* In3GaP3As (space group Pm), at 4 GPa: N12-SX calculated smallest direct gap 1.743 eV
* MgRb2Cl4 (space group I4/mmm): DFT-r2SCAN calculated smallest direct gap 5.867 eV